Formula	Space group	Functional	Inverse screening radius [Å⁻¹]
Zn2SnSe4	I-42m, #121	a fit to the RPA's screening (on r2SCAN's bands)	1.20
Ga2TeS2	I41md, #109	a fit to the RPA's screening (on r2SCAN's bands)	1.21
ordered Mg0.75Zn0.25Te	P-43m, #215	a fit to the RPA's screening (on r2SCAN's bands)	1.11
lanthanum copper oxytelluride	P4/nmm, #129	a fit to the RPA's screening (on r2SCAN's bands)	1.31
Ba2NdAlO5	P21	a fit to the RPA's screening (on r2SCAN's bands)	1.35
ordered Cd0.25Zn0.75S	P-43m, #215	a fit to the RPA's screening (on r2SCAN's bands)	1.27
ordered PbZr0.75Ti0.25O3	I4mm, #107	a fit to the RPA's screening (on r2SCAN's bands)	1.36
GeSiSe3	C2/m, #12	a fit to the RPA's screening (on r2SCAN's bands)	1.20
orthorhombic dicalcium germanide	-	a fit to the RPA's screening (on r2SCAN's bands)	1.17
MoN2	P-6m2	a fit to the RPA's screening (on r2SCAN's bands)	1.56
CdAlSbTe	R3m, #160	a fit to the RPA's screening (on r2SCAN's bands)	1.12
Cu2ZnSiTe2S2	C2, #5	a fit to the RPA's screening (on r2SCAN's bands)	1.25